Computed values

Q: What does PET-OMAD-S (machine-learned potential) give for C$_6$NbTa$_2$Ti$_5$ (Amm2)?
A: The modulus of rigidity (Hill average) is 129.1 GPa, the VRH-averaged elastic modulus E is 324.6 GPa, the highest zone-center phonon frequency of the computed cell is 699.4 cm^-1, the formation energy referenced to the Cmcm phases of Ti$_3$TaC$_3$ and Nb$_3$TaC$_3$ is -9.828 meV/atom, the ν (Hill average) is 0.257 and the longitudinal wave speed c$_L$ in a polycrystal is 7.087 km/s.